| compound | system | theory | distance from the La atom to its nearest neighbour, C (charge -1) [Å] | displacement of the La atom from the lattice site (charge -1) [Å] |
|---|---|---|---|---|
| 4H-silicon carbide | lanthanum on the silicon site (LaSi), Wyckoff 2a site, 4-fold coordinated by C, mean neighbour distance 1.88 Å | HSE06 | 2.30 | 0.03 |